{"formula": "KTlCl4", "sg": "I41/a", "xc": "r2SCAN+rVV10", "average Bader volume of K [Å³]": 20.4, "average Bader volume of Tl [Å³]": 20.2, "average Bader volume of Cl [Å³]": 33.1}
{"formula": "WNi6Au", "sg": "P4/mmm", "xc": "r2SCAN meta-GGA", "number of electrons in occupied 5d states per W atom": 5.0, "occupied W 5d band center relative to the Fermi level [eV]": -3.90, "number of electrons in occupied 3d states per Ni atom": 8.8, "occupied Ni 3d band center relative to the Fermi level [eV]": -2.01, "number of electrons in occupied 5d states per Au atom": 9.7, "occupied Au 5d band center relative to the Fermi level [eV]": -5.14}
{"formula": "trigonal NaTlAu2Te2", "sg": "#164", "xc": "r2SCAN+rVV10", "Tl 6s contribution to N(EF) in states per eV per Tl atom": 0.00, "Tl 6p contribution to N(EF) in states per eV per Tl atom": 0.003, "Au 5d contribution to N(EF) in states per eV per Au atom": 0.024, "Te 5s contribution to N(EF) in states per eV per Te atom": 0.001, "Te 5p contribution to N(EF) in states per eV per Te atom": 0.062}
{"formula": "tetragonal ScZrAu2", "sg": "#123", "xc": "r2SCAN meta-GGA", "V/N [A^3/atom]": 20}
{"formula": "monoclinic CsRbMoSe4", "sg": "#11", "xc": "r2SCAN+rVV10", "hull distance [meV atom⁻¹]": 3, "E_coh [eV atom⁻¹]": 3.64, "mass per unit volume [g/cm^3]": 4.35}
{"formula": "monoclinic Ca6O5F", "sg": "#12", "xc": "r2SCAN meta-GGA", "N(EF) [per eV per atom]": 0.18}
{"formula": "trigonal Cs3NaCa2F9", "sg": "#164", "xc": "r2SCAN meta-GGA", "principal EFG component Vzz at the Na site [×10²¹ V/m²]": -0.08, "EFG asymmetry parameter η at the Na site": 0.00, "size of the Na NMR quadrupolar coupling CQ [MHz]": 0.195, "highest nuclear quadrupole resonance frequency of sodium [MHz]": 0.097, "principal EFG component Vzz at the Ca site [×10²¹ V/m²]": -0.22, "EFG asymmetry parameter η at the Ca site": 0.00}
{"formula": "trigonal Ta3VCr7Al", "sg": "#156", "xc": "r2SCAN meta-GGA", "net magnetization [μ_B/atom]": 0.0}